First-principles data

A (110)-oriented surface of HfZr2Cu (space group #123) (8.9 Å thick film) was studied in HSE06, where its work function Φ equals 3.87 eV.
Within vdW-DF-cx, a (100)-oriented surface of W2Al5 (space group #127) (4.6 Å thick film) is found to have a work function Φ of 4.18 eV.
Within r2SCAN, a (010)-oriented surface of Ni3Sn2Sb2 (space group #8) (8.1 Å thick film) is found to have a work function Φ of 4.59 eV.
Within PBEsol, the (010) surface of Cd5ZnO6 (space group C2/m) (14.7 Å film) is found to have a work function Φ of 4.74 eV.
A (110)-oriented surface of W2PtPd3 (space group #25) (6.8 Å thick film) was studied in HSE06, where its work function Φ equals 5.18 eV.
As measured, Cr (Im-3m) has a work function of 4.5 eV (approximate). Within HSE06, the (001) surface of Cr (space group Pm-3n) (12.9 Å film) is found to have a work function Φ of 5.01 eV.
Within r2SCAN+D3(BJ), a sheet of BaPbI (space group R-3m) (1 layer) (remark: doubtful) is found to have a work function Φ of 4.63 eV.
A (101)-oriented surface of VMo4GeSi2 (space group #140) (4.3 Å thick film) was studied in PBEsol, where its work function Φ equals 4.48 eV.